Simulation summary

Calculations on the gas-phase dissociative electron attachment e⁻ + RhCp(CO)(N2) → RhCp(CO)⁻ + N2 with r²SCAN-D4//ωB97X-D3(BJ) (remark: not checked against measurements) yield a thermochemical threshold energy at 0 K of -0.33 eV.
Calculations on the gas-phase dissociative electron attachment e⁻ + Mo(EtCp)2H → Mo(EtCp)2 + H⁻ with PBE0-D3(BJ)//ωB97X-D3(BJ) (remark: not checked against measurements) yield a thermochemical threshold energy at 0 K of 1.99 eV.
With PBE0-D3(BJ)//ωB97X-D3(BJ), we obtain for the gas-phase dissociative electron attachment e⁻ + GeH3(OH) → GeH3⁻ + OH (remark: not checked against measurements) a thermochemical threshold energy at 0 K of 2.51 eV.
With ωB97M-V//ωB97X-D3(BJ), we obtain for the process e⁻ + TiO(OH)2 → TiO(OH) + OH⁻ (dissociative attachment, gas phase) (remark: not checked against measurements) a thermochemical threshold energy at 0 K of 3.45 eV.
Calculations on the gas-phase dissociative electron attachment e⁻ + Rh(acac)2 → Rh(acac) + acac⁻ (acac: acetylacetonato) with r²SCAN-D4//ωB97X-D3(BJ) (remark: not checked against measurements; a ground state's spin is unsure) yield a thermochemical threshold energy at 0 K of 1.53 eV.
With r²SCAN-D4//ωB97X-D3(BJ), we obtain for the gas-phase ion-pair formation e⁻ + AlMe(NHtBu) → AlMe⁺ + NHtBu⁻ + e⁻ (remark: not checked against measurements) a thermochemical threshold energy at 0 K of 9.77 eV.
Calculations on dissociative electron capture by gaseous ZnFCl to give ZnCl + F⁻ with ωB97M-V//ωB97X-D3(BJ) (remark: not checked against measurements) yield a thermochemical threshold energy at 0 K of 1.82 eV.
With B2GP-PLYP-D3(BJ)//ωB97X-D3(BJ), we obtain for the gas-phase dissociative ionization e⁻ + NiF(dmap) → NiF⁺ + dmap + 2 e⁻ (dmap: 1-dimethylamino-2-propoxo) (remark: not checked against measurements) a thermochemical threshold energy at 0 K of 14.00 eV.
With PBE0-D3(BJ)//ωB97X-D3(BJ), we obtain for the gas-phase dissociative ionization e⁻ + HfCpBr3 → HfCpBr2⁺ + Br + 2 e⁻ (remark: not checked against measurements) a thermochemical threshold energy at 0 K of 11.00 eV.
Calculations on the gas-phase dissociative electron attachment e⁻ + C3H8 → C2H5⁻ + CH3 (parent molecule: propane) with r²SCAN-D4//ωB97X-D3(BJ) (remark: not checked against measurements) yield a thermochemical threshold energy at 0 K of 3.81 eV.
With PBE0-D3(BJ)//ωB97X-D3(BJ), we obtain for the gas-phase dissociative ionization e⁻ + CF3CH2I → CF3 + CH2I⁺ + 2 e⁻ (parent molecule: 1,1,1-trifluoro-2-iodoethane) a thermochemical threshold energy at 0 K of 12.39 eV.
Calculations on the gas-phase dissociative ionization e⁻ + Fe(OH)(Me-amd) → Fe(OH) + Me-amd⁺ (rearranged) + 2 e⁻ (Me-amd: N,N'-dimethylacetamidinato) with B2GP-PLYP-D3(BJ)//ωB97X-D3(BJ) (remark: not checked against measurements; a ground state's spin is unsure) yield a thermochemical threshold energy at 0 K of 12.29 eV.